First-principles data

Calculations on the Sc-Mo-Mn-Co compound ScMoMnCo [P4mm, #99] with DFT (PBE) yield a net magnetic moment μ of 0.28 μB/atom. With DFT (PBE), we obtain for Mn5Ni3Al5 [R3m] a net magnetic moment μ of 0.47 μB/atom. Calculations on barium manganese oxide (Ba$_{5}$Mn$_{3}$O$_{10}$) [I4/mmm, #139] with PBE+U yield a net magnetic moment μ of 0.61 μB/atom. Calculations on the Mn-Fe-Pd-Ni compound MnFePd$_{3}$Ni$_{3}$ [P4mm, #99] (-1% (001) biaxial strain) with DFT (PBEsol) yield a net magnetic moment μ of 1.20 μB/atom. With DFT (PBE), we obtain for manganese nitride (MnN) [P6$_{3}$/mmc, #194] (remark: not the ground state) a net magnetic moment μ of 1.08 μB/atom. With RPBE, we obtain for the Mn-Ga-Al compound Mn$_{4}$Ga$_{3}$Al [Pmmm, #47] (using the Ti$_{4}$Ga$_{3}$Al cell parameters) a net magnetic moment μ of 1.65 μB/atom. With DFT (PBE), we obtain for the Mn-Ta compound MnTa [Pmmn, #59] (remark: not the ground state; doubtful) a net magnetic moment μ of 1.22 μB/atom. With DFT (PBEsol), we obtain for manganese niobium phosphide (MnNbP$_{2}$) [P$\bar{3}$m1, #164] (using the MnVP$_{2}$ cell parameters) a net magnetic moment μ of 0.30 μB/atom. Calculations on GdGa3O6 [Cm] (+3.6% biaxial strain in the (001) plane) with DFT (PBE) yield a net magnetic moment μ of 0.70 μB/atom. With r2SCAN meta-GGA, we obtain for VBa$_{2}$OF$_{6}$ [Cc, #9] a net magnetic moment μ of 0.10 μB/atom. With SCAN, we obtain for titanium tantalum oxide (TiTaO$_{4}$) [P$\bar{4}$2$_{1}$m, #113] a net magnetic moment μ of 0.17 μB/atom. With r2SCAN meta-GGA, we obtain for a 2D form of titanium bromide (TiBr$_{3}$) (-0.75% uniaxial strain along the shortest lattice vector) a net magnetic moment μ of 0.25 μB/atom.